First-principles data

As1 Ga1 In2 N2(11-20) slab (#156), 3.6 Å film by PBE+D3(BJ) -> electron affinity χ 3.54 eV
Sc3Al2N5 (Immm), (010) surface, 8.9 Å film by DFT (PBEsol) -> electron affinity χ 3.32 eV
Ba1 Bi1 Na1(10-10) slab (#189), 7.4 Å film by DFT (PBEsol) -> electron affinity χ 2.59 eV
zinc-blende CdS (F-43m), (110) surface, 16.7 Å film by PW91 -> electron affinity χ 4.67 eV; vs lab value: CdS (P63mc): electron affinity 4.5 eV (approximate value)